Simulation summary

Crystal & Symmetry & System & Theory & Remark & Isotropic ¹³C hyperfine coupling constant [MHz] & Dipolar part of the ¹³C hyperfine interaction, (A∥ − A$_{iso}$)/2 [MHz] & Integrated spin magnetization in the atom's Voronoi volume [electrons] \\
\hline
C & Fd-3m & Na on C's site, charge -1, spin 1, about C2v symmetry, nucleus: C with 4 C at 1.52 to 1.55 Å, 2.25 Å from the atom with the most spin, mean of 4 alike & PBEsol on HSE06 geometries & not a gapped ground state in this method & 16.0 & 1.82 & 0.031 \\